compound, symmetry, system, functional, remark, result
Pd2La2Te, P4/mbm, "(100) slab, 11.7 Å thick", mBEEF, -, density of states within about 0.2 eV of the Fermi level 0.427 states/eV per atom
ReW3S4Se4, Pmm2, "neutral v_S (next to 1 Re and 2 W), cell size N_atoms = 24", r2SCAN+rVV10, -, mean outward shift of the defect site's first shell of neighbours 0.058 Å; largest shift of a host atom 0.187 Å
GaTi3N, P4/mbm, "(100) slab, 5.7 Å thick", DFT (LDA), -, density of states within about 0.2 eV of the Fermi level 1.119 states/eV per atom
Ti2NbC2N, I4mm, "neutral C interstitial, 30-atom cell", HISS, -, density of states within about 0.4 eV of the Fermi level 0.257 states/eV per atom
BiK3As6Se12, P-3, "neutral K_i, 44-atom supercell, elemental reference states", r2SCAN+D3(BJ)-ATM, doubtful: it includes the strain energy of another functional's geometry, defect formation energy -0.4 eV
Mo4S3Te5, Cm, -, rev-vdW-DF2, doubtful: the gap is so narrow that the bands may be inverted, hole mass (harmonic mean over directions) 1.334 m_e
Au4Mg6Sr, P-6m2, "neutral v_Au (9-fold site), 33-atom supercell, elemental reference states", DFT (PBEsol), -, defect formation energy 2.1 eV
PtAu5Zn2, R-3m, far pair, HSEsol, doubtful: it includes the strain energy of another functional's geometry, interaction energy of the pair (negative for attraction) -0.225 eV
manganese carbonate, P2/c, "(001) slab, 11.6 Å thick", DFT (r2SCAN), not the ground state, ionization potential 5.7 eV
strontium tungstate, C2/c, "Al_W, 1 of 4 replaced", DFT (PBEsol), doubtful: it relaxed to a cell whose proportions differ from the given one's by over 8%, net spin moment of the cell 3 μB; largest spin moment on one atom 0.546 μB
Al2PAs, C2/m, "Ge_P, 1 of 12 replaced", MVS, -, density of states within about 0.4 eV of the Fermi level 0.186 states/eV per atom
Ga2FeZr6, P-62m, -, PBEsol+DMFT, -, largest lasting moment of a d shell in the paramagnet 0.174 μB; largest instantaneous moment of a d shell 1.761 μB
AlPd7Ge2, I4/mmm, "As_Ge, 1 of 6 replaced", DFT (r2SCAN), -, lattice constant a 3.996 Å; lattice constant c 19.58 Å; mean distance from the doped site to its 8 nearest neighbours 2.505 Å; change in volume per atom 0.197 %
Sc5YS6, C2/m, "(010) slab, 16.5 Å thick", BEEF-vdW, -, work function 3.3 eV
Cu4IrHf, F-43m, "Sc_Hf, 1 of 4 replaced", DFT (r2SCAN), -, substitution energy 0.3 eV
CoRuZrSc, F-43m, "(110) slab, 4.5 Å thick", DFT (r2SCAN), -, surface energy 1.9 J/m²
RhNb4, R-3m, -, DFT (LDA), -, density of states within about 0.2 eV of the Fermi level 0.887 states/eV per atom
Re2Mo3S7Te3, Cm, "neutral S_Mo (next to 6 S), 30-atom supercell, elemental reference states", rev-vdW-DF2, doubtful: it includes the strain energy of another functional's geometry, defect formation energy 5.4 eV
InKSbH, R3m, "(11-20) slab, 6.8 Å thick", r2SCAN+D3(BJ), -, ionization potential 3.9 eV
InZn4Ag3La2, P-4m2, "neutral La_Ag (4-fold site), cell size N_atoms = 30", vdW-DF, -, density of states within about 0.4 eV of the Fermi level 0.684 states/eV per atom
Zn4Ni3, P6_3/m, "neutral v_Ni, cell size N_atoms = 28", DFT (r2SCAN), -, mean outward shift of the defect site's first shell of neighbours -0.015 Å; largest shift of a host atom 0.145 Å
WCoP2, P6_3/mmc, "(11-20) slab, 8.2 Å thick", HSEsol, doubtful: it includes the strain energy of another functional's geometry, surface energy 2.9 J/m²
Cu3Co2Ti3, P-62m, "(10-10) slab, 16.8 Å thick", r2SCAN+rVV10, -, work function 4.0 eV
Rh5Y4Mg, P4/mmm, "neutral v_Rh (site 1 of 3), cell size N_atoms = 40", DFT (r2SCAN), -, density of states within about 0.4 eV of the Fermi level 0.443 states/eV per atom
Ga2Au4Mg2Sr3, P-3m1, "neutral v_Sr (12-fold site), 33-atom supercell, elemental reference states", WC, doubtful: it includes the strain energy of another functional's geometry, defect formation energy 3.6 eV
Cu6La2P3, P-62m, "(10-10) slab, 12.4 Å thick", PET-OMat-S (machine-learned potential), -, surface energy 0.9 J/m²
SrMgCdSbBi, Cm, -, DFT (r2SCAN), -, calculated band gap 0.7 eV
TaTi7C4, R3m, "neutral N_i, cell size N_atoms = 24", DFT (PBEsol), -, density of states within about 0.4 eV of the Fermi level 0.489 states/eV per atom
BiIn2Sb, P4mm, -, DFT (LDA), doubtful: it includes the strain energy of another functional's geometry, energy of mixing from InBi and InSb in the P4/nmm structure 1.383 meV/atom
AgPdCa4, P4/mmm, "neutral Ag_Pd, cell size N_atoms = 24", rev-vdW-DF2, -, density of states within about 0.4 eV of the Fermi level 0.654 states/eV per atom
In3AlGa4As6Sb2, Cm, -, hybrid DFT (HSE06), -, mean electron mass 0.05 electron masses
barium nickelate, P6_3mc, "Hf_Ba, 1 of 6 replaced", DFT (r2SCAN), -, net spin moment of the cell 2 μB; largest spin moment on one atom 0.649 μB